1. orthorhombic Ti3Pt5 [Amm2]: r2SCAN meta-GGA largest site-resolved magnetic moment 0.36 μ_B, saturation magnetization 0.00 T, abs((N_↑ − N_↓)/(N_↑ + N_↓)) at EF 0.00 %, ferromagnetic stabilization energy relative to the lowest competing magnetic order -4.5 meV per magnetic atom
2. monoclinic Cu2Ni2O5 [C2/m]: r2SCAN+U largest site-resolved magnetic moment 1.59 μ_B, saturation magnetization 0.00 T, ferromagnetic stabilization energy relative to the lowest competing magnetic order -94 meV per magnetic atom
3. monoclinic GaTi3O6 [C2]: r2SCAN+U largest site-resolved magnetic moment 0.67 μ_B, saturation magnetization 0.00 T, ferromagnetic stabilization energy relative to the lowest competing magnetic order -4 meV per magnetic atom
4. tetragonal Mn5Si2B [I4/mcm]: r2SCAN meta-GGA (remark: the magnetic order is undecided) largest site-resolved magnetic moment 2.77 μ_B, saturation magnetization 1.06 T, abs((N_↑ − N_↓)/(N_↑ + N_↓)) at EF 3 %, ferromagnetic stabilization energy relative to the lowest competing magnetic order -9.1 meV per magnetic atom